First-principles data

According to r²SCAN, La2AgSi in Amm2 has a mean atoms-in-molecules (AIM) basin volume for La of 26.0 Å^3, a mean atoms-in-molecules (AIM) basin volume for Ag of 28.9 Å^3 and a mean atoms-in-molecules (AIM) basin volume for Si of 30.2 Å^3.